Calculated properties

1. CaPuO$_2$Br [P2$_1$/m, no. 11]: r2SCAN+U maximum integrated spin magnetization within an atomic sphere 4.19 μ_B, energy of the lowest competing magnetic order relative to the lowest altermagnetic order -7.5 meV per magnetic atom
2. MgMnRh$_2$C [P4/mmm, no. 123]: r²SCAN maximum integrated spin magnetization within an atomic sphere 3.05 μ_B
3. FrMnAtO$_6$ [P312, no. 149]: r2SCAN+U maximum integrated spin magnetization within an atomic sphere 2.58 μ_B
4. Ni$_7$IrPt$_4$ [P$\bar{3}$m1, no. 164]: r²SCAN maximum integrated spin magnetization within an atomic sphere 1.01 μ_B
5. CrFe$_6$Al$_5$ [Cmmm, no. 65]: r²SCAN maximum integrated spin magnetization within an atomic sphere 2.29 μ_B
6. MoIrSi [Pnma, no. 62]: r²SCAN maximum integrated spin magnetization within an atomic sphere 0.61 μ_B, splitting between spin-up and spin-down bands averaged over the top 1 eV of filled states 0.060 eV, splitting between spin-up and spin-down bands averaged over the bottom 1 eV of empty states 0.044 eV, largest transport spin polarization 13 %, energy of the lowest competing magnetic order relative to the lowest altermagnetic order 2.6 meV per magnetic atom
7. CoRuZnGa [I-4m2]: r²SCAN maximum integrated spin magnetization within an atomic sphere 1.68 μ_B
8. CsGdMo$_2$O$_8$ [P2/c, no. 13]: r²SCAN maximum integrated spin magnetization within an atomic sphere 6.87 μ_B